Simulation summary

Crystal, System, Functional, Remark, Result
a-SiO₂ (4.1 OH/nm²), "C atom (in C5H15N2Si; bonded to 3 H and N; one of 4 alike) of the adsorbed product of the step O-H* + SiMe2(NMe2)2 → O-SiMe(NMe2)2* + CH4, at a coverage of 0.69/nm²", r²SCAN ΔSCF on r²SCAN+rVV10 geometries, "not checked against measurements; one small patch, and a learned potential made the glass; the surface is metastable, as it has a lower form; the product may have lower forms", C 1s binding energy shift relative to C bonded to 3 H and one N in gas-phase SiMe2(NMe2)2 -0.05 eV; initial-state contribution to the C 1s core-level shift relative to C bonded to 3 H and N in gas-phase SiMe2(NMe2)2 0.74 eV; core-hole screening component of the C 1s XPS chemical shift (relative to C with 3 H and one N as bonded neighbors in SiMe2(NMe2)2 vapor) -0.79 eV
bare α-Al₂O₃ (0001) substrate, "C atom (in C2H6N; bonded to 3 H and N; one of 2 alike) of the adsorbed product of the step SiMe3(NMe2) → SiMe3* + NMe2*, at a coverage of 0.73/nm²", PBEsol ΔSCF on r²SCAN+rVV10 geometries, not checked against measurements; the product may have lower forms, binding-energy offset of the C 1s XPS peak from that of C bonded to 3 H and one N in gas-phase N-(trimethylsilyl)dimethylamine -1.83 eV
"hydroxylated monoclinic HfO2(-111), with 2.3 terminal OH and 2.3 bridging OH per nm²", "C atom (in C11H13Hf; bonded to H, 2 C and Hf; one of 10 alike) of the adsorbed product of the step O-H* + HfCp2Me2 → O-Hf(C5H5)2Me* + CH4, coverage 0.76 per nm²", PBEsol ΔSCF on r²SCAN+rVV10 geometries, not checked against measurements; the product may have lower forms, "core-level C 1s binding-energy shift (relative to C bonded to H, 2 C and Hf in gaseous HfCp2Me2) -0.56 eV"
uncovered (0001) face of ruthenium, "C atom (in C5H5Co; bonded to H, 2 C and Co; one of 5 alike) of the adsorbed product of the step Co(C5H5)(CO)* → Co(C5H5)* + CO* (earlier: CoCp(CO)2 dissociates at its bond to CO), at a coverage of 0.99/nm²", r²SCAN ΔSCF on r²SCAN+rVV10 geometries, not checked against measurements; not fully relaxed in its magnetic state; may be in another magnetic state; the product may have lower forms, "core-level C 1s binding-energy shift (relative to C bonded to H, 2 C and Co in gaseous CoCp(CO)2, after adding the adsorbate-free surface's work function) -1.64 eV; initial-state part of the C 1s shift (relative to C bonded to H, 2 C and Co in gaseous CoCp(CO)2, after adding the adsorbate-free surface's work function) 0.68 eV; final-state (screening) part of the C 1s shift (relative to C bonded to H, 2 C and Co in gaseous CoCp(CO)2, after adding the adsorbate-free surface's work function) -2.32 eV"
uncovered (110) face of molybdenum, "C atom (bonded to 2 H, C and Ru, and to 3 Mo of the surface) of intact adsorbed (2,4-dimethylpentadienyl)(ethylcyclopentadienyl)ruthenium, at a coverage of 0.89/nm²", RPBE ΔSCF on r²SCAN+rVV10 geometries, "not checked against measurements; partly dissociated, with a bond stretched by over 18%", "core-level C 1s binding-energy shift (relative to C bonded to 2 H, C and Ru in gaseous Ru(EtCp)(dmpd), after adding the adsorbate-free surface's work function) 0.40 eV"